rock salt ScN in Fm$\bar{3}$m, neutral scandium vacancy, 32-atom cell
functional: PBE
max. atomic spin moment m$_{s}$: 0.098 μ_B

CrOCl in Pmmn, sheet, 1 layer
functional: HSE06
EA: 4.23 eV

ZnInAlS4 in R3m
functional: HSE06@PBE
calculated maximum gap around the Fermi energy: 2.280 eV
calculated HOMO-LUMO gap: 2.280 eV

Al$_{5}$PAs$_{3}$Sb in Imm2, (010) slab, 4.1 Å film
functional: PBE
ionization energy: 5.02 eV

LaCu2Sn2 in P4/nmm, (100) surface, 6.8 Å film
functional: r²SCAN
remark: doubtful
density of states N(E) averaged over approximately E$_{F}$ ± 0.2 eV: 0.482 states/eV per atom

Ge$_{2}$SiN$_{4}$ in R3m, neutral nitrogen vacancy (site 3 of 4), 28-atom cell, from the pure elements
functional: MACE-MPA-0 (machine-learned potential)
E$_{form}$: 2.28 eV

Ta$_{2}$NbGe$_{6}$ in C222
functional: r²SCAN
remark: doubtful: it includes the strain energy of another functional's geometry
formation energy: -0.25 eV atom⁻¹

Ga2AlP3 in Cm
functional: PBE
length of lattice vector a: 6.743 Å
unit-cell parameter b: 11.68 Å
c lattice constant: 3.895 Å